compound & system & method & isotropic ⁹Be hyperfine coupling a [MHz] & axial ⁹Be hyperfine coupling b (A∥ = a + 2b) [MHz] & net spin on the atom (in its Voronoi cell) [electrons] \\
\hline
hexagonal boron nitride & N vacancy next to Be replacing B, at the measured lattice, charge -1, spin 1/2, about C2v symmetry, nucleus: Be with 2 N at 1.58 Å, part of the defect, 2.23 Å from the atom with the most spin & DD-PBE0 on HSE06 geometries & 0.89 & -0.74 & 0.091 \\